r2SCAN+rVV10 run on Fm-3m PaAs(100) on C2/m CuAl(001) finished: work of separation = 2.01 J/m², shortest distance across = 2.53 Å, contact potential = -1.16 eV
r2SCAN+rVV10 run on fcc Al(110)/triclinic Bi₄O₇(010) junction, lattice match 3 (remark: this method failed a lab check: work of separation) finished: work of separation = 3.15 J/m²
r2SCAN+rVV10 run on P4/mcc NbTe4(100) on Pm-3m AuZn(110) finished: work of separation = 0.841 J/m², shortest distance across = 2.73 Å, contact potential = -0.0595 eV
r2SCAN+rVV10 with HSE06 band edges run on HfO₂(111) (baddeleyite type)–Rh(111) interface finished: electron barrier = 2.34 eV